Calculated properties

PBE+U run on V6NbBa4O16 (I-43m, no. 217) finished: largest local spin magnetic moment μ_spin = 1.770 μ_B
r2SCAN meta-GGA run on WMnScO6 (C2/c, no. 15) finished: largest local spin magnetic moment μ_spin = 3.710 μ_B
r2SCAN meta-GGA run on Nb2Cr2SrO9 (Cmc21, no. 36) finished: largest local spin magnetic moment μ_spin = 2.910 μ_B
DFT (PBE) run on NiLuB4 (Pbam, no. 55) finished: largest local spin magnetic moment μ_spin = 0.000 μ_B
DFT (PBEsol) run on ferric niobate (FeNbO4) (Cmmm, no. 65), +1% biaxial strain in the (001) plane (remark: not the ground state) finished: largest local spin magnetic moment μ_spin = 3.730 μ_B, strain energy = 2.236 meV atom⁻¹, average in-plane normal stress (+ tensile, − compressive) = 3.238 GPa
DFT (PBEsol) run on RuCaO2S (P4/mmm, no. 123), on the lattice of SrRuO2S (remark: doubtful) finished: largest local spin magnetic moment μ_spin = 0.337 μ_B
r2SCAN meta-GGA run on FeCs3F6 (Fm-3m, no. 225) finished: largest local spin magnetic moment μ_spin = 4.290 μ_B
PBE+U run on FeCoKF6 (P321, no. 150) finished: largest local spin magnetic moment μ_spin = 4.410 μ_B